r²SCAN run on zinc blende ZnTe, (H_i–Cl_Te) defect complex (remark: the host may rearrange around Cl_Te–H_i(-2); at or just beyond a band edge in HSE06) finished: (-2/0) transition level above the valence band = 1.88 eV
r2SCAN with HSE06 band edges run on lithium metaborate (LiBO2) in I-42d, C_O defect finished: (+2/+4) transition level above the valence band = 1.43 eV, (+2/+4) transition level below the conduction band = 7.79 eV, (+1/+2) double donor level above the valence band = 2.39 eV, (+1/+2) double donor level below the conduction band = 6.82 eV, (-2/-1) double acceptor level above the valence band = 6.29 eV, (-2/-1) double acceptor level below the conduction band = 2.92 eV